reaction SnFBr3(g) + e⁻ → SnBr3⁻(g) + F(g) by CCSD(T)//ωB97X-D3(BJ) (remark: not checked against measurements) => thermochemical threshold energy at 0 K 0.56 eV
gas-phase dissociative electron attachment e⁻ + InH2(NEt2) → InH(NEt2)⁻ + H by PBE0-D3(BJ)//ωB97X-D3(BJ) (remark: not checked against measurements) => thermochemical threshold energy at 0 K 1.31 eV